Mg₆VO₈ (Fm3̄m, cubic)
functional: r2SCAN+U
remark: the magnetic order is undecided
net moment: 0.1 μB per atom

Ti₂NbAl (Cmcm, orthorhombic)
functional: r²SCAN
net moment: 0.0 μB per atom

ScSn₃ (Cmcm, orthorhombic)
functional: r²SCAN
net moment: 0.0 μB per atom

Mg₁₇CdAl₁₁ (Cm, monoclinic)
functional: r²SCAN
net moment: 0.0 μB per atom

alpha-quartz GeO₂
functional: r²SCAN
net moment: 0.0 μB per atom

B2 OsAl
functional: r2SCAN+rVV10
net moment: 0.0 μB per atom

Ca₃Ir₂Ge₂ (Pbcm, orthorhombic)
functional: r²SCAN
net moment: 0.0 μB per atom

Nb₂PdTe₆ (C2/m, monoclinic)
functional: rev-vdW-DF2
net moment: 0.0 μB per atom

PrZrO₂N (P2₁/c, monoclinic)
functional: HSE06
remark: 4f moments left out
net moment: 0.0 μB per atom

In4SnSe8 (R3m)
functional: r2SCANh
net moment: 0.0 μB per atom

Sb₁₆Se₂₁S₃ (P1̄, triclinic)
functional: r2SCAN+rVV10
net moment: 0.0 μB per atom

Ca₂ZnAsN (P4/mmm, tetragonal)
functional: r²SCAN
net moment: 0.0 μB per atom